Calculated properties

According to r2SCAN, tetragonal HfO2:Zr (P42/nmc, Zr at 25% of cations) (no applied stress, one SQS realization with cell contents Hf24Zr8O64) (remark: the same calculation in r2SCAN+rVV10 missed its lab check) has an energy relative to the polar orthorhombic Pca2_1 phase of 69.5 meV per formula unit.
At the r²SCAN+rVV10 level, non-polar orthorhombic (Pbcn) HfO2 with Si on 12.5% of the cation sites, with the dopants filling adjacent cation planes in turn, normal to the polar phase's a axis (Hf28Si4O64 supercell, zero stress) (remark: not checked against measurements) shows an energy relative to the polar orthorhombic Pca2_1 phase of 25.1 meV per formula unit.
According to LDA, P42/nmc tetragonal Hf0.5Zr0.5O2, Sr on 9.38% of cation sites, compensating O vacancies on 4.69% of O sites (no applied stress, one SQS realization with cell contents Zr15Hf14Sr3O61) (remark: the same calculation in r2SCAN+rVV10 missed its lab check; the tetragonal cell is distorted, and is tetragonal only on average; nearer to cubic than to tetragonal) has an energy relative to the polar orthorhombic Pca2_1 phase of -61.8 meV per formula unit.
At the r²SCAN+rVV10 level, yttrium–scandium co-doped tetragonal HfO2 (P42/nmc), on 6.25% and 6.25% of cation sites respectively, with 3.12% of O sites vacant as compensation (no applied stress, one SQS realization with cell contents Hf28Y2Sc2O62) (remark: this method missed its lab check; the tetragonal cell is distorted, and is tetragonal only on average) shows an energy relative to the polar orthorhombic Pca2_1 phase of -9.2 meV per formula unit.
According to HSE06 on r²SCAN+rVV10 geometries, tin-doped o-HfO2 (Pbcn), dopant content 6.25% of cation sites (no applied stress, one SQS realization with cell contents Hf30Sn2O64) (remark: not checked against measurements) has an energy relative to the polar orthorhombic Pca2_1 phase of -28.5 meV per formula unit.
According to r²SCAN+rVV10, gadolinium–titanium co-doped tetragonal HfO2 (P42/nmc), on 6.25% and 3.12% of cation sites respectively, with 1.56% of O sites vacant as compensation (no applied stress, one SQS realization with cell contents Hf29Gd2TiO63) (remark: this method missed its lab check) has an energy relative to the polar orthorhombic Pca2_1 phase of 21.8 meV per formula unit.
At the r²SCAN+rVV10 level, vacancy-compensated Pb-doped ZrO2 in the antipolar Pbca structure, 6.25% Pb on cation sites, 3.12% V_O on O sites (no applied stress, one SQS realization with cell contents Zr30Pb2O62) (remark: not checked against measurements) shows an energy relative to the polar orthorhombic Pca2_1 phase of -13.8 meV per formula unit.
At the LDA level, antipolar orthorhombic Hf0.5Zr0.5O2 (Pbca) with 12.5 cat.% La, 6.25 cat.% Ce and charge-compensating oxygen vacancies (3.12% of O sites) (no applied stress, one SQS realization with cell contents Hf13Zr13La4Ce2O62) (remark: not checked against measurements; the polar phase is strongly distorted; the antipolar phase is strongly distorted) shows an energy relative to the polar orthorhombic Pca2_1 phase of 2.8 meV per formula unit.
According to r²SCAN+rVV10, Er-substituted m-phase ZrO2 (P21/c) with an Er cation fraction of 12.5% and a compensating O-vacancy fraction of 3.12% (no applied stress, one SQS realization with cell contents Zr28Er4O62) (remark: not checked against measurements; a more distorted form of the stress-free polar phase is lower) has an energy relative to the polar orthorhombic Pca2_1 phase of -30.4 meV per formula unit.
According to r2SCAN, vacancy-compensated Ga-doped HfO2 in the antipolar Pbca structure, 18.8% Ga on cation sites, 4.69% V_O on O sites (no applied stress, one SQS realization with cell contents Hf26Ga6O61) (remark: not checked against measurements) has an energy relative to the polar orthorhombic Pca2_1 phase of -4.8 meV per formula unit.
At the PBEsol level, tetragonal (P42/nmc) ZrO2:Y,F with Y at a cation-site fraction of 3.12% and F at an anion-site fraction of 1.56% (no applied stress, one SQS realization with cell contents Zr31YO63F) (remark: the same calculation in r2SCAN+rVV10 missed its lab check) shows an energy relative to the polar orthorhombic Pca2_1 phase of 27.2 meV per formula unit.
At the r2SCAN level, In/Ta co-doped orthorhombic Pbcn HfO2 with 3.12% In and 3.12% Ta on the cation sites (no applied stress, one SQS realization with cell contents Hf30InTaO64) (remark: not checked against measurements) shows an energy relative to the polar orthorhombic Pca2_1 phase of 10.2 meV per formula unit.
According to PBEsol, (Ga, Ta):ZrO2, antipolar orthorhombic Pbca, Ga/(all cations) = 3.12%, Ta/(all cations) = 3.12% (no applied stress, one SQS realization with cell contents Zr30GaTaO64) (remark: not checked against measurements) has an energy relative to the polar orthorhombic Pca2_1 phase of -6.9 meV per formula unit.
At the r2SCAN level, Pbca-phase ZrO2:V (V on 12.5% of cation sites) with compensating cation vacancies on 3.12% of cation sites (no applied stress, one SQS realization with cell contents Zr27V4O64) (remark: not checked against measurements) shows an energy relative to the polar orthorhombic Pca2_1 phase of 50.4 meV per formula unit.
According to PBEsol, vacancy-compensated Cr-doped ZrO2 in the antipolar Pbca structure, 12.5% Cr on cation sites, 3.12% V_O on O sites (no applied stress, one SQS realization with cell contents Zr28Cr4O62) (remark: not checked against measurements) has an energy relative to the polar orthorhombic Pca2_1 phase of -0.1 meV per formula unit.
At the r²SCAN+rVV10 level, tetragonal HfO2:Ti (P42/nmc, Ti at 12.5% of cations) (no applied stress, one SQS realization with cell contents Hf28Ti4O64) (remark: this method missed its lab check; the tetragonal cell is distorted, and is tetragonal only on average) shows an energy relative to the polar orthorhombic Pca2_1 phase of 40.6 meV per formula unit.
According to PBEsol, P42/nmc tetragonal HfO2, Lu on 12.5% of cation sites, compensating O vacancies on 3.12% of O sites (no applied stress, one SQS realization with cell contents Hf28Lu4O62) (remark: the same calculation in r2SCAN+rVV10 missed its lab check) has an energy relative to the polar orthorhombic Pca2_1 phase of 4.0 meV per formula unit.
According to PBEsol, (Sc, Ta):ZrO2, antipolar orthorhombic Pbca, Sc/(all cations) = 3.12%, Ta/(all cations) = 3.12% (no applied stress, one SQS realization with cell contents Zr30ScTaO64) (remark: not checked against measurements) has an energy relative to the polar orthorhombic Pca2_1 phase of -11.4 meV per formula unit.
According to r²SCAN+rVV10, antipolar orthorhombic (Pbca) HfO2 with Al on 3.12% of the cation sites and Nb on 3.12% of the cation sites (stress-free, one quasi-random Hf30AlNbO64 cell) (remark: not checked against measurements) has an energy relative to the polar orthorhombic Pca2_1 phase of -14.6 meV per formula unit.
According to r2SCAN, lanthanum–gadolinium co-doped tetragonal HfO2 (P42/nmc), on 3.12% and 3.12% of cation sites respectively, with 1.56% of O sites vacant as compensation (no applied stress, one SQS realization with cell contents Hf30LaGdO63) (remark: the same calculation in r2SCAN+rVV10 missed its lab check; the tetragonal cell is distorted, and is tetragonal only on average) has an energy relative to the polar orthorhombic Pca2_1 phase of 21.5 meV per formula unit.
According to HSE06 on r²SCAN+rVV10 geometries, gallium–scandium co-doped tetragonal Hf0.5Zr0.5O2 (P42/nmc), on 6.25% and 6.25% of cation sites respectively, with 3.12% of O sites vacant as compensation (no applied stress, one SQS realization with cell contents Hf14Zr14Ga2Sc2O62) (remark: the same calculation in r2SCAN+rVV10 missed its lab check; a more distorted form of the stress-free polar phase is lower) has an energy relative to the polar orthorhombic Pca2_1 phase of -13.3 meV per formula unit.
According to PBEsol, antipolar orthorhombic (Pbca) Hf0.25Zr0.75O2 with Ge on 6.25% of the cation sites (stress-free, one quasi-random Zr23Hf7Ge2O64 cell) (remark: not checked against measurements) has an energy relative to the polar orthorhombic Pca2_1 phase of 11.5 meV per formula unit.
At the r²SCAN+rVV10 level, monoclinic (P21/c) ZrO2 with Ti on 25% of the cation sites (stress-free, one quasi-random Zr24Ti8O64 cell) (remark: not checked against measurements) shows an energy relative to the polar orthorhombic Pca2_1 phase of -51.1 meV per formula unit.
At the r2SCAN level, monoclinic HfO2 (P21/c) with compensating vacancies on 1.56% of the O sites and 6.25 cat.% Al successively filling adjacent cation planes perpendicular to the b axis of the polar phase (Hf30Al2O63 supercell, zero stress) (remark: not checked against measurements) shows an energy relative to the polar orthorhombic Pca2_1 phase of -58.7 meV per formula unit.